Simulation summary

crystal; case; method; remark; polar cation–anion offset (out of plane, cation plane no. 2) [angstrom]; polar cation–anion offset (out of plane, cation plane no. 3) [angstrom]; polar cation–anion offset (out of plane, cation plane no. 4) [angstrom]; polar cation–anion offset (out of plane, cation plane no. 5) [angstrom]; polar cation–anion offset (out of plane, cation plane no. 6) [angstrom]; polar cation–anion offset (out of plane, cation plane no. 7) [angstrom]
a shorted capacitor of polar (Pca21) HfO2 (001) between Si-ended MoSi2(001) electrodes; 8 cation planes thick, tetragonal MoSi2 strained to fit the film, abrupt single-domain model, polarization counted from cubic fluorite, polarized from bottom to top, with one O moved from the film's outermost layer into the electrode at the bottom interface, one per 52 Å², neutral cell, planes counted from the interface that the polarization points away from; r2SCAN+rVV10; not checked against measurements; 0.33; 0.34; 0.34; 0.34; 0.35; 0.36
MFM capacitor at V = 0 (film: Pca21 HfO2 (001), both electrodes: Mo (110)); 8 cation planes thick, bcc Mo strained to fit the film, abrupt single-domain model, polarization counted from cubic fluorite, with 1 O removed for each outermost cation at its top interface, polarized toward the top interface, planes counted from the interface that the polarization points away from; r2SCAN+rVV10; not checked against measurements; 0.22; 0.24; 0.24; 0.24; 0.23; 0.22